DFT results

formula & case & functional & remark & isotropic hf interaction constant a of ⁶⁹Ga [MHz] & Ga-69 dipolar hyperfine constant A_dip (A∥ = A_iso + 2A_dip) [MHz] \\
\hline
zinc-blende gallium(III) phosphide & technetium substitutional on gallium, charge -1, spin 1/2, about C3v symmetry, nucleus: Ga with 4 P at 2.37 Å, 3.81 Å from the atom with the most spin, mean of 6 alike & PBEsol on HSE06 geometries & the isotropic part lacks core polarization & 25.7 & 0.91 \\